DFT results

At the HSE level, triclinic SrAg9Zn3 (P-1) shows a density of states within about 0.4 eV of the Fermi level of 0.295 states/eV per atom.

According to GGA-PBEsol, the Sb_Pd^× defect (4-fold site) in tetragonal Ca2TiPd3Sb4 (P-4m2) (30-atom simulation cell) has a density of states within about 0.4 eV of the Fermi level of 0.486 states/eV per atom, a net spin moment of the cell of 0.000 μB and a largest spin moment on one atom of 0.000 μB.